## BaAgAuTe2 (Cmme)
HSE06 results
calculated smallest direct gap: 1.463 eV

## Bi2STeBr2 (P3m1)
optPBE-vdW results
hole mass (harmonic mean over directions): 1.476 m_e
shear modulus (Hill average): 10.02 GPa
Young's modulus (Hill average): 25.63 GPa
elastic constant C11: 48.38 GPa
elastic constant C12: 18.05 GPa

## Mn2OsAl3 (P4/mmm)
PBEsol+SOC results
net magnetic moment: 0.71 μB per atom

## ordered LaW2Si0.5Ge1.5C (I4mm), +1.6% uniaxial strain along [110]
rMS-RPBEl results
density of states within about 0.4 eV of the Fermi level: 0.447 states/eV per atom

## Ca4H6BrCl (C2/m), +1.5% biaxial strain in the (010) plane
r²SCAN+D3(BJ) results
lowest optical phonon at the zone centre (negative if imaginary): 97.30 cm⁻¹
mean electronic relative permittivity: 4.267
long-wavelength refractive index (mean over directions): 2.066

## Ag3InAl6 (P-3m1)
HSE06 results
remark: doubtful
density of states within about 0.2 eV of the Fermi level: 0.312 states/eV per atom

## ZnSiPAs (I2_12_12_1)
r2SCAN results
volume: 20.1 Å³ per atom

## Ag3SiF7 (Cm)
GW (G0W0@r²SCAN) results
calculated smallest direct gap: 3.986 eV

## YHfNi4Ga2 (P-6m2)
SevenNet-l3i5 (machine-learned potential) results
elastic constant C44: 40.36 GPa
Poisson's ratio (Hill average): 0.364
longitudinal speed of sound in a polycrystal: 4.628 km/s
transverse speed of sound in a polycrystal: 2.140 km/s
elastic Debye temperature: 287.7 K

## MgAg2TiSe4 (I-4)
HSE06 results
calculated smallest direct gap: 2.383 eV

## Ti6PdSn (Pm-3)
WC results
calculated band gap: 0.00 eV

## MgCd5Se2Te4 (P3m1)
HSE06 results
calculated smallest direct gap: 1.287 eV

## TiSSe (P-3m1)
r²SCAN+D3(BJ) results
calculated band gap: 0.00 eV

## Hf3SSe5 (P3m1)
r²SCAN+rVV10 results
mean electron effective mass: 0.50 electron masses

## WVSi2C4 (P3m1)
SevenNet-0 (machine-learned potential) results
lowest optical phonon at the zone centre (negative if imaginary): 51.03 cm⁻¹

## Li4NI (P4/nmm)
LDA results
formation energy: -0.68 eV per atom

## TlSe3Cl (R3m)
LDA results
lowest optical phonon at the zone centre (negative if imaginary): -59.59 cm⁻¹

## KRhTe2 (R-3m)
PBEsol results
mean electron effective mass: 0.20 electron masses

## CsRbKSb (F-43m)
HSE06 results
volume: 43.1 Å³ per atom

## Cd4Zn2Se2Te3S (P1), +1% biaxial strain in the (100) plane
GLLB-SC results
calculated smallest direct gap: 1.452 eV

## BaCu2Sn2 (C2/m)
r²SCAN+SOC results
volume: 24.4 Å³ per atom

## barium bismuth oxyborate (BaBiBO4) (C2/m)
PBEsol results
formation energy: -2.26 eV per atom

## CsAg2RhCl6 (R-3)
PBEsol+DMFT results
largest lasting moment of a d shell in the paramagnet: 0.038 μB
largest instantaneous moment of a d shell: 1.089 μB

## SiPtO4 (I4_1md)
PBEsol results
lowest optical phonon at the zone centre (negative if imaginary): 101.2 cm⁻¹